Simulation summary

Ag5Pd3Al [Imm2] by MACE-MPA-0 (machine-learned potential) → transverse wave speed cT in a polycrystalline solid 1.795 km s⁻¹, elastic Debye temperature θD 236.0 K
La2AgBi [P4/mmm], neutral La vacancy defect (VLa), 32-atom cell, from the pure elements by r²SCAN → E_form 1.44 eV
KCuO2 [Cmcm], (100) surface, 8.9 Å film by r2SCAN+D3(BJ)-ATM → surface energy γ 0.36 J/m²
ZrRhCuIn [F-43m] by HSE → electronic DOS in a window of about ±0.2 eV centered on the Fermi energy 0.580 states/eV per atom, mean Fermi velocity ⟨vF⟩ 4.374 10⁵ m/s
CuNi2Ag3Al2 [Pmm2] by r2SCAN+rVV10 → theoretical Eg 0.00 eV
C40 VSi2 [P6222], (11-20) surface, 5.3 Å film by HSE → electronic DOS in a window of about ±0.2 eV centered on the Fermi energy 0.336 states/eV per atom
NaLi2AgI4 [Aem2] by HSE → theoretical Eg 4.01 eV
(11-20) HfPdNiAl surface [P-6m2], 6.2 Å film by r²SCAN → electronic DOS in a window of about ±0.2 eV centered on the Fermi energy 0.778 states/eV per atom
Ca3Ir2Zn3 [Cmcm] by DFT-LDA (remark: doubtful: it includes the strain energy of another functional's geometry) → formation energy from the elements -0.32 eV atom⁻¹
Mg6In8Ga [R-3], neutral In interstitial (In(i)), 30-atom cell, from the pure elements by GGA-PBEsol → E_form 0.33 eV
(010) LaTl5Te4 surface [C2/m], 9.2 Å film by GGA-PBEsol → surface energy γ 0.33 J/m²
(11-20) MgLaPdAg surface [R3m], 7.0 Å film by r²SCAN → surface energy γ 0.95 J/m²
Sr4CaZn [P4/mmm], (110) surface, 11.1 Å film by GGA-PBEsol (remark: doubtful) → electronic DOS in a window of about ±0.2 eV centered on the Fermi energy 1.153 states/eV per atom
ordered Hf0.5Zr0.5S0.75Se1.25 [Pm], Ti-on-Zr substitution (TiZr) (next to 1 S and 5 Se), 1 in 4 by r2SCAN+D3(BJ) → substitutional energy 0.96 eV
Ti3Ir2NiAl3 [P-62m], neutral Al on the Ti site (AlTi), 27-atom cell by HSE03 (remark: doubtful: the average over energy may be far from the value at the Fermi level itself, and can even change the other way) → electronic DOS in a window of about ±0.4 eV centered on the Fermi energy 0.304 states/eV per atom
Zr2TiNi4Sb4 [I-42m], Pb-on-Sb substitution (PbSb) (site 1 of 2), 1 in 12 by DFT-LDA (remark: doubtful: it includes the strain energy of another functional's geometry) → substitutional energy 1.41 eV